Calculated properties

Compound & Space group & System & Theory & Remark & Result \\
\hline
freestanding ZrO2 membrane with (110) faces and 2 cation layers, derived from the tetragonal P42/nmc polymorph & - & indexing cell: 3.6 × 3.6 × 5.2 Å, adsorbates: none, symmetry: constrained & r2SCAN+rVV10 & not checked against measurements; keeps its phase only while its symmetry is held & average nearest-neighbour bond length in cation plane 1 counted inwards from the surface (mean of upper and lower faces) 2.066 angstrom \\
gaseous Ru(EtCp)Et & - & name: ethyl(ethylcyclopentadienyl)ruthenium & binary-encounter-Bethe (BEB) theory on Hartree-Fock orbitals with an ωB97M-V threshold & not checked against measurements; Hartree-Fock's electronic state may differ from DFT's & total electron ionization cross section at 8 eV 0.395 Å²; total electron ionization cross section at 10 eV 1.16 Å²; total electron ionization cross section at 12 eV 2.66 Å²; total electron ionization cross section at 15 eV 5.30 Å²; total electron ionization cross section at 20 eV 11.0 Å²; total electron ionization cross section at 30 eV 19.5 Å² \\
the hcp Ru(0001) / 7 atomic planes of Ta-terminated rock-salt TaN(111) / hcp Ru(0001) junction & - & listed from the bottom up, matched at 4:3:4 surface cells, strained by up to 0.3%, each crystal's close-packed rows turned from the last one's by 30° then 30° & RPBE & the same calculation in r2SCAN missed its lab check; an idealized interface & work of adhesion between the TaN and the upper Ru 5.08 J m-2 \\
gas-phase electron-impact dissociative ionization (CF3)2CHOH + e⁻ → H⁺ + (CF3)2COH + 2e⁻ & - & parent molecule: hexafluoroisopropanol & B2GP-PLYP-D3(BJ)//ωB97X-D3(BJ) & this method's mean absolute error is over its lab check's limit & thermodynamic threshold (T = 0 K) 17.57 eV \\
zircon-type HfSiO4 & - & B-for-Si substitution (B_Si), charge +1, spin 1, about C2v symmetry, nucleus: Hf with 8 O at 2.05 to 2.32 Å, 2.32 Å from the atom with the most spin, mean of 2 alike & HSE & a lower, rearranged state exists & net unpaired spin inside the atomic Voronoi polyhedron -0.007 electrons; integrated p spin density inside the atomic PAW sphere -0.001 electrons; d contribution to the site's PAW-sphere spin magnetisation -0.006 electrons \\
Sb_5/α-cristobalite SiO2(101), F coverage 4.9 per nm² & - & unreacted with the surface & r2SCAN+rVV10 & this method missed its lab check; the flat form isn't level & energy of the heaped or upright form less the flat-lying form -1.08 eV \\
gas-phase reaction BiEt3 → BiEt2 + Et & - & - & a collision-limit estimate on ωB97M-V//PBE0-D3(BJ) & not checked against measurements & maximum possible log10 k∞ at 200 °C, k∞ in s⁻¹ -1.7; maximum possible log10 k∞ at 300 °C, k∞ in s⁻¹ 2.1; maximum possible log10 k∞ at 400 °C, k∞ in s⁻¹ 4.8 \\
vacancy-compensated Pb-doped Pca2₁ HfO2, Pb on 6.25% of cation sites and vacancies on 3.12% of O sites & - & stress-free, single Hf30Pb2O62 special quasirandom structure, collective polarization reversal through the Pbcm intermediate with oxygen crossing the cation planes & LDA & the same calculation in r2SCAN+rVV10 missed its lab check; real films switch at far lower fields & intrinsic coercive field from the maximum slope of the switching path, forward 19.1 MV/cm; intrinsic Ec from the steepest slope of the path (backward) 18.7 MV/cm \\
gaseous Ta(NH2) & - & name: amidotantalum & ωB97M-V//ωB97X-D3(BJ) & - & E_elec(S = 2) − E_elec(S = 1) 0.51 eV \\
reaction Al(EtCp)Cl* → Al(EtCp)* + Cl* on Al/Co-terminated CoAl(110) & - & - & rev-vdW-DF2 & the barrier may be too low, as DFT didn't follow the whole path & length of the breaking Al-Cl bond in the transition state 2.81 angstrom; abs(ν_imag) at the TS, rigid slab 105 cm^-1; q_ads(TS), net Bader charge -0.60 e; ZPE correction to the forward barrier -0.01 eV \\
one H2 molecule on free-standing monolayer h-BN with a single B vacancy & - & dissociated and chemisorbed & RPBE-D3(0) on r2SCAN+rVV10 geometries & one such state, which may not be the lowest & net magnetic moment 1 μ_B \\
*Ti(NH2)Br3 → *Ti(NH2)Br2 + *Br on the N/Ti-terminated TiN(100) facet & - & - & optB88-vdW//rev-vdW-DF2 & this method puts whole depositions too far uphill & reaction energy at infinite separation of the adsorbed species 0.86 eV \\
fcc Ag & - & substitutional Au atom (Au_Ag) & r²SCAN & the same calculation in PBEsol missed its lab check & V_rel 0.1 Å3; dE_f/dε for biaxial strain in the (111) plane, tension positive -1 meV/%; strain derivative of the defect formation energy under uniaxial tension along [100] 0 meV/% \\
half-Heusler MgCuSb & F-43m & r2SCAN structure & r2SCAN+SOC + Boltzmann transport with a constant mean free path & the same calculation in r2SCAN missed its lab check & low-field Hall coefficient R0 at T = 295 K -5.65 ×10⁻¹⁰ m³/C \\
gaseous SiCl3(SH) & - & - & PBE0-D3(BJ) & - & d_Si-Cl (central atom-ligand bond) 2.028 angstrom; d_Si-S (central atom-ligand bond) 2.105 angstrom; partial charge on the central Si from IAO population analysis 1.05 e; q(Si) of the central atom from Bader analysis 2.88 e \\
cleavage of hydrogen from surface-bound CH2N, with HCN and H both staying adsorbed, on NbSi2(10-12) terminated by silicon & - & - & harmonic transition-state theory on optB88-vdW//rev-vdW-DF2 & the same calculation in rev-vdW-DF2 missed its lab check on barriers & log10 of the reverse reaction rate per site in s⁻¹ at unit coverages and 300 °C 2.5 \\
the reaction C6H6* → cyclo[CCHCHCHCHCH]* + H* on Si-terminated tetragonal MoSi2(112) precovered with 16.9 Si per nm² & - & 1.24 nm² cell & harmonic transition-state theory on rev-vdW-DF2 & this method missed its lab check on clean surfaces' barriers; the layer has a lower arrangement that the search missed; the surface itself rearranges; counts from the reactant's rearranged layer; the top may be too high, as its layer is in a higher form than the reactant's & log10 of the reaction probability per gas-surface collision at 300 °C -9.2 \\
cubic Al & Fm-3m & substitutional As on the Al site at the (111) intrinsic stacking fault & PBEsol on rescaled r2SCAN geometries (VASP) & not checked against measurements & E_seg at the site nearest the fault plane, negative for binding -0.090 eV \\
amorphous-phase In2O3 & - & hydroxyl's H at interstitial H (charge +1) & HSE06 on r2SCAN geometries & such values missed their lab check, which had only other elements; a learned potential made the glass; some sites aren't minima in HSE06; some sites include a lasting rearrangement of the glass & ²H C_Q magnitude (mean of 16 sites) 0.240 MHz; smallest ²H NMR quadrupolar coupling magnitude C_Q in a set of 16 sites 0.107 MHz; magnitude of the ²H NQCC C_Q, highest of 16 sites 0.299 MHz; spread (1 s.d.) in the absolute value of the nuclear quadrupole coupling constant C_Q of ²H among 16 sites 0.050 MHz; size of the quadrupole coupling C_Q of ²H (mean over the 4 sites where its O is bonded to 2 In) 0.235 MHz; size of the quadrupole coupling C_Q of ²H (mean over the 11 sites where its O is bonded to 3 In) 0.238 MHz \\
reaction Al(C2H5)2(acac)* → Al(C2H5)2* + acac* on Al-terminated θ-CuAl2(001) & - & acac: acetylacetonate & optB88-vdW//rev-vdW-DF2 & the same calculation in rev-vdW-DF2 missed its lab check; the surface itself rearranges; DFT didn't follow the whole path & intrinsic activation energy of the surface step, from the adsorbed reactant 1.01 eV; apparent activation barrier, referenced to the gas-phase reactant -1.21 eV \\
isolated neutral Na–Cr diatomic system & - & lowest potential curve found, separated-atom asymptote set to zero & scalar-relativistic LDA & not checked against measurements & V(r = 1.6 Å) 4.234 eV; V(r = 1.8 Å) 1.709 eV; V(r = 2 Å) 0.379 eV; V(r = 2.2 Å) -0.363 eV; V(r = 2.4 Å) -0.760 eV; V(r = 2.6 Å) -0.942 eV \\
the gas-phase oxidative addition Ir(Me-amd)(CO)2 + SiH4 → IrH(Me-amd)(SiH3)(CO)2 & - & Me-amd: N,N'-dimethylacetamidinate & transition-state theory with Eckart tunneling on ωB97M-V//ωB97X-D3(BJ) & this method missed its lab check on rates; may be far slower at low pressure & log10 rate constant (cm3 molecule-1 s-1, 100 °C, high-P limit) -20.5; log10 rate constant (cm3 molecule-1 s-1, 200 °C, high-P limit) -19.1; log10 rate constant (cm3 molecule-1 s-1, 300 °C, high-P limit) -18.1; log10 rate constant (cm3 molecule-1 s-1, 400 °C, high-P limit) -17.4 \\
gaseous HfHF & - & name: fluorohydridohafnium & B2GP-PLYP-D3(BJ)//ωB97X-D3(BJ) & not checked against measurements & vertical ionisation energy (VIE) 7.33 eV; adiabatic ionisation potential (AIP) 7.09 eV; electron affinity (adiabatic) 0.68 eV; VDE (anion) 0.79 eV \\
(10-10)-oriented β-Si3N4 covered by NH2 and NH species at respective areal densities of 4.5 and 4.5 per nm² & - & etch step (*N)3Si(NH2) + HF(g) + H2O(g) → (*N)3SiF + H2O(g) + NH3(g) (HF replacing NH2, with H2O as the proton's relay), lateral cell size: 1.32 nm² & r2SCAN+rVV10 & - & highest occupied level of the slab relative to the vacuum level before reaction -4.84 eV; E_LUMO − E_vac of the slab before reaction -0.72 eV; E_HOMO of the reacted slab (E_vac = 0, any gas product removed) -4.99 eV; vacuum-aligned lowest unoccupied level of the product slab, free of gaseous products -0.77 eV \\
gaseous TaF2(OH) & - & name: difluoro(hydroxo)tantalum & ωB97M-V without VV10//ωB97X-D3(BJ) & - & permanent dipole moment (PDM) 2.77 D \\
the gas-phase dissociation GaH2(NMe3) → GaH2 + NMe3 & - & - & PBE0-D3(BJ)//ωB97X-D3(BJ) & not checked against measurements & bond strength (BDE, 0 K) 0.91 eV \\
SrPd4B & Pnma & r2SCAN structure, axes b < a < c & r2SCAN + Boltzmann transport with a constant relaxation time & this method missed its lab check on Hall coefficients for a constant mean free path; the mean Hall coefficient's sign depends on the scattering that is assumed; so anisotropic that a polycrystal's value can lie far from the mean & ordinary RH (B ∥ a, B → 0, 295 K) 4.28 ×10⁻¹⁰ m³/C; ordinary Hall coefficient R0 at 295 K in a weak field parallel to b (negative for electron-like carriers) -4.77 ×10⁻¹⁰ m³/C; ordinary Hall coefficient R0 in the low-field limit (T = 295 K, H ∥ c, negative for electrons) -10.1 ×10⁻¹⁰ m³/C; direction-averaged ordinary low-field Hall coefficient RH at 295 K (negative for electrons) -3.53 ×10⁻¹⁰ m³/C \\
2×1-reconstructed (100) face of silicon with each row consisting of identically oriented OH–Si–Si–H dimers & - & band of the N-C stretch of CH2 bonded to C and N (mixed with the N-C stretch of CH3 bonded to N; skeletal bend at Hf bonded to three N and O; one mode per cell) at the reacting site after the step O-H* + Hf(NEtMe)4 → O-Hf(NEtMe)3* + HNEtMe, slab model with a cell area of 1.2 nm² & GGA-PBEsol & the product may have lower forms & mean bond distance of the stretching bonds 1.468 angstrom \\
water attack on Si(OH)3-F with Si–F bond rupture in aqueous media & - & neat H₂O, 3 added explicit H₂O, associative route other than the lowest-lying one located & DLPNO-CCSD(T)/CBS//B3LYP-D4 plus ωB97M-V/SMD solvation & this method missed its lab check & activation free energy at 25 °C (largest rise from the reactants or any earlier minimum) 90.0 kJ mol⁻¹ \\
gaseous SbH2(SiH3) & - & name: dihydrido(silyl)antimony & r2SCAN-D4//ωB97X-D3(BJ) & not checked against measurements; the ion is at best metastable & electron affinity (adiabatic) 0.05 eV; VDE (anion) 0.94 eV \\
bare Ru(0001) & - & intact adsorbed acetylacetone (enol), coverage 0.99 per nm² & r2SCAN on r2SCAN+rVV10 geometries & - & work function after adsorption 3.90 eV \\
antipolar orthorhombic (Pbca) ZrO2 with Ce on 18.8% of the cation sites & - & stress-free, one quasi-random Zr26Ce6O64 cell & LDA & not checked against measurements & total energy difference with respect to the polar Pca2_1 polymorph 0.7 meV per formula unit \\